* Al₄Ge₃ (space group Fd3̄m, #227): DFT (r2SCAN) density 3.58 g/cm³, energy above competing phases 125 meV/atom, cohesive energy 3.59 eV/atom, states at Fermi level 0.17 per eV per atom